compound  space group  system  theory  remark  result
adsorbed Ru monomer on a pseudomorphic Pd double layer on W(110)  -  -  PBEsol  the same calculation in r2SCAN+rVV10 missed its lab check on metal adatoms; the adatom is metastable, as it's lower once it enters or rearranges the surface; the added element's arrangement is assumed  energy change on adsorbing an isolated atom on the surface (negative if bound) -5.198 eV
SiO₂ glass with six Si atoms per OH group (represented by Si₃₆O₇₅H₆)  -  reaction Si-O + NH3 → Si-NH2 + H-O of one molecule with one Si-O bond, a single typical 1.62 Å bond between the attacked Si (bound to 4 O) and the leaving O (bound to 2 Si, bond angle 137°)  transition-state theory on r2SCAN+rVV10  not checked against measurements; the glass is a bond-switching model; no tunnelling or back reaction  log10(A/s⁻¹) at 25 °C (ZPE term included in A) 11.8; base-10 logarithm of the unimolecular rate constant in s⁻¹ for reaction of the pre-reactive complex at 400 °C -1.4; common logarithm of the rate per bond in s⁻¹ at sorption equilibrium with 1 bar of gas at 400 °C -7.6; log10(A/s⁻¹) at 400 °C (ZPE term included in A) 11.6; base-10 logarithm of the unimolecular rate constant in s⁻¹ for reaction of the pre-reactive complex at 900 °C 4.1; common logarithm of the rate per bond in s⁻¹ at sorption equilibrium with 1 bar of gas at 900 °C -2.3
bare Ru(0001)  -  reaction MoCl5 → MoCl4* + Cl* at a full inhibitor layer of acetic acid (bound by AcOH → C2H3O2* + ½ H2; 7.6 per nm²), less one molecule per cell,, 1.57 nm² cell  r2SCAN+rVV10  not checked against measurements; from a constrained structure, not a true saddle; the inhibitors move aside, over an unknown barrier; the top may be a constrained point on the way into the layer  transition-state energy relative to the separated reactants -1.41 eV; ΔETS = ETS(with inhibitor) − ETS(without inhibitor), best site on each surface 4.41 eV
gaseous C4H2  -  name: butadiyne  B2GP-PLYP-D3(BJ)//ωB97X-D3(BJ)  -  VIE 10.22 eV; adiabatic ionization energy 10.04 eV
(001)-oriented ferroelectric KNbO₃ film (P4mm) sandwiched between short-circuited nickel-terminated NiAl(001) electrodes  -  17 cation planes thick, ending in KO, CsCl-type NiAl strained to fit the film, abrupt single-domain model, at the interface that the polarization points toward  r2SCAN+rVV10  not checked against measurements  interface distance d from the film's terminal cations to the electrode's first atomic layer 2.34 Å; buckling Δz of the first electrode plane 0.34 Å; Bader charge per unit area of the electrode half nearer the interface 0.97 e/nm²; mean Bader charge on the outermost oxygen atoms of the film -1.17 e; greatest out-of-plane protrusion of the film's O atoms past its interfacial cation layer 0.20 Å
the gas-phase addition MoO2I2 + H2 → Mo(OH)2I2  -  -  transition-state theory with Eckart tunneling on PW6B95-D3(BJ)//ωB97X-D3(BJ)  not checked against measurements; needs a change of spin, so may be far slower; may be far slower at low pressure; a path in another spin may be far faster  base-10 logarithm of the bimolecular rate constant in cm³ molecule⁻¹ s⁻¹ for the singlet path at 100 °C in the high-pressure limit -40.0; base-10 logarithm of the bimolecular rate constant in cm³ molecule⁻¹ s⁻¹ for the singlet path at 200 °C in the high-pressure limit -35.3; base-10 logarithm of the bimolecular rate constant in cm³ molecule⁻¹ s⁻¹ for the singlet path at 300 °C in the high-pressure limit -31.6; base-10 logarithm of the bimolecular rate constant in cm³ molecule⁻¹ s⁻¹ for the singlet path at 400 °C in the high-pressure limit -28.8
gaseous TiCl3(SMe)⁺  -  doublet, cation of: trichloro(methanethiolato)titanium  ωB97X-D3(BJ)  -  energy of zero-point vibrations 1.171 eV
electron-induced heterolysis W(OH)₄ → W(OH)₃⁺ + OH⁻ in the gas phase  -  -  r2SCAN-D4//ωB97X-D3(BJ)  not checked against measurements  thermochemical threshold Eth(0 K) 9.20 eV
Ce-substituted ZrO₂ with the tetragonal P42/nmc structure and an Ce cation fraction of 6.25%  -  coherent with the (111) plane of the polar phase at +2% biaxial strain, in its own most stable orientation, one SQS supercell (Zr₃₀Ce₂O₆₄)  r²SCAN  not checked against measurements; the tetragonal cell is distorted, and is tetragonal only on average  mean high-frequency relative permittivity 5.14
an isolated pair of neutral Ir and Tl atoms  -  lowest electronic state found, head-on collision, by centre-of-mass energy  scalar-relativistic ωB97M-V  not checked against measurements; lacks spin-orbit coupling, which matters here  minimum interatomic separation R_min in a collision at 1 eV 2.062 Å; minimum interatomic separation R_min in a collision at 3 eV 1.968 Å; minimum interatomic separation R_min in a collision at 10 eV 1.795 Å; minimum interatomic separation R_min in a collision at 30 eV 1.567 Å; minimum interatomic separation R_min in a collision at 100 eV 1.293 Å
gaseous TiCpH2⁺  -  triplet, rearranged, cation of: (cyclopentadienyl)dihydridotitanium  ωB97X-D3(BJ)  -  energy of zero-point vibrations 2.694 eV
gaseous Pd(acac)2  -  name: bis(acetylacetonato)palladium  ωB97M-V//ωB97X-D3(BJ)  -  palladium 4d content of the orbital containing the added electron in the relaxed negative ion 63 %; oxygen 2p content of the orbital containing the added electron in the relaxed negative ion 27 %; carbon 2p content of the orbital containing the added electron in the relaxed negative ion 4 %; r_rms of the extra electron's orbital in the relaxed anion 1.7 Å
tetragonal (P42/nmc) ZrO2 with Ni on 9.38% of the cation sites and compensating vacancies on 4.69% of the O sites  -  stress-free, one quasi-random Zr29Ni3O61 cell  HSE06 on r2SCAN+rVV10 geometries  the same calculation in r2SCAN+rVV10 missed its lab check  ΔE relative to the polar Pca2_1 phase -32.2 meV per formula unit
Cu2O(100) with 5.6 bridging OH per nm² (a model of copper's native oxide) versus methylated amorphous SiO2 (a model of SiOCH), with 2.8 Si-CH3 and 1.4 OH per nm²  -  initial uptake of bis(ethylcyclopentadienyl)ruthenium after the inhibitor (dimethylamino)trimethylsilane (100 Pa; a layer with a one-molecule gap in each cell wherever it stays, which leaves SiOCH with none), precursor at 10 Pa  transition-state theory on HSE06-D3(BJ)//r2SCAN+rVV10 (no better than guessing on published processes)  r2SCAN+rVV10 missed its lab check on sticking probabilities; first steps on ideal surfaces, not a film's selectivity; one patch of a glass that a learned potential made; the limits are for a further step that takes 1 s or no time; the slab may have a lower form; this approach missed its lab check on selectivity; uptake on SiOCH may be too high; uptake on oxidised Cu is rough  lower end of the estimated range of log10 of the oxidised Cu versus SiOCH uptake-rate ratio at 150 °C 2.5; upper limit of log10 of the uptake rate on oxidized Cu over that on SiOCH at 150 °C 5.8
amorphous Ta₇₅Si₂₅  -  NM calculation  r²SCAN  not checked against measurements; a learned potential made the glass  density 13.92 g/cm3; density of states at the Fermi level 0.59 states/(eV atom)
wurtzite ZnO  P63mc  Cu on Zn's site next to a vacancy of Zn, charge +1, spin 2, about C1 symmetry, nucleus: O with 3 Zn at 2.00 to 2.02 Å, 3.87 Å from the atom with the most spin  HSE06  the ground state is unsure; sensitive to the k-mesh  Np↑ − Np↓ in the atom's PAW sphere 0.676 electrons